Calculated properties

HSE06 gives a nickel-on-boron substitution in cubic BAs (lowest formation energy configuration for each q) (remark: not checked against measurements) a defect level E(-1/-2) − E_v, hydrostatic strain with ΔV/V₀ = -1.5% of 1.626 eV, a defect level E(-1/-2) − E_v, hydrostatic strain with ΔV/V₀ = +1.5% of 1.638 eV, a thermodynamic transition level (-1/-2) relative to the valence band maximum, uniaxial stress along [110] giving -1% strain, energetically preferred orientation of 1.562 eV and a thermodynamic transition level (-1/-2) relative to the valence band maximum, uniaxial stress along [110] giving +1% strain, energetically preferred orientation of 1.630 eV.
HSE06 gives a complex of a magnesium-on-hafnium substitution and a tantalum-on-hafnium substitution in monoclinic HfO2 (lowest formation energy configuration for each q) (remark: the supercell may bias an open shell's anisotropy; not checked against measurements) a lowest principal value of the defect elastic dipole, q = -2, Fermi energy at the valence-band maximum (expansion positive) of -6.1 eV, an intermediate principal value of the elastic dipole tensor (positive = expansive) for charge state -2, Fermi level at the VBM of -3.5 eV and a largest elastic dipole eigenvalue at charge -2, Fermi energy at the valence-band maximum (positive if the lattice expands) of 4.8 eV.
r2SCAN gives F on O's site next to Ge on Y's site in cubic Y2O3 [Ia-3] (charge -2, on the Y site with 6 O at 2.25 to 2.33 Å) a Bader atomic charge at a single Y site (distance to defect centre: 5.8 Å) of 2.19 e.
r2SCAN on r2SCAN+rVV10 geometries predicts that the reaction Al-O + CH3OH → Al-OCH3 + H-O of one molecule with one Al-O bond in non-crystalline LaAlO3 (Al–O scission at a site chosen as representative, 1.75 Å bond, target Al bound to 4 O, leaving-group O shared by 2 Al and 2 La at 85°, 121° and 126° to the cleaved bond) (remark: the same calculation in r2SCAN+rVV10 missed its lab check on reaction energies; a learned potential made the glass; other bonds change too; the search is unsure in glasses with a metal; the attacked bond doesn't fully break) has an energy change on reaction, starting from the free gas and the gas-free glass (negative when favoured) of 2.76 eV.
HSE06-D3(BJ)//r2SCAN+rVV10 predicts that the ligand transfer O* + SF4 → O-SF3* + F*, which hands F to a top Cu atom (originally bonded to 3 O) on clean CuO(111) slab (periodic surface cell, 1.39 nm² in area) (remark: not checked against measurements; r2SCAN+rVV10 distorts this crystal's cell) has a ΔE_rxn (separated reactants → product) of -1.32 eV.
LAK ΔSCF on r2SCAN geometries predicts that a Zn atom (neighbours O at 1.93, 1.94 and 2.18 Å; H at 1.61 Å; nearest metal Ga at 2.93 Å; 1.61 Å from the defect) at two interstitial H from a split H2 (charge 0; as one H on metal and a hydroxyl; the metals nearest to either H are Zn at 1.6 Å, Zn at 2.5 Å, In at 2.6 Å, In at 2.6 Å and In at 2.8 Å) in amorphous oxide with a metal composition of In:Ga:Zn = 1:1:2 (remark: not checked against measurements; a learned potential made the glass) has a ΔE_B(Zn 2p) with respect to the pristine-film Zn average of -0.22 eV.
r2SCAN+rVV10//rev-vdW-DF2 predicts that the reaction TiBr4* → TiBr3* + Br* on Al-terminated γ-TiAl(110) precovered with 6.6 C2H5 per nm² (slab area 1.37 × 10⁻¹⁴ cm² per cell) (remark: the same calculation in rev-vdW-DF2 missed its lab check on clean surfaces' barriers; the barrier may be too high, as the path starts above the reactants' lowest state; the surface itself rearranges; the energy of spin polarization is rev-vdW-DF2's; the layer rearranges into a higher form than its reference, and a lower one may exist; may include a further rebuilding of the surface; the slab's lower magnetic state isn't used) has a transition-state energy relative to the gas-phase reactant of 1.45 eV.
HSE06-D3(BJ)//r2SCAN+rVV10 predicts that the etch step HF(g) → F (on 1 Zr) + H (on 1 O), with the surface's Zr-F and Zr-F formed, and O-Zr and Zr-F parted (HF splitting its H-F bond, starting over Zr and O) on ZrO2(-111) (monoclinic), fluorinated, 18.0 F per nm² (simulation box with 1.33 nm² in-plane area) (remark: the surface is metastable, as it has a lower form) has a calculated E_g of the thin slab before reaction, surface states included of 5.85 eV, a highest occupied orbital energy of the initial slab on the absolute vacuum scale of -10.50 eV, a lowest unoccupied level of the slab relative to the vacuum level before reaction of -4.65 eV and a calculated E_g of the thin slab with adsorbed products, surface states included of 5.72 eV.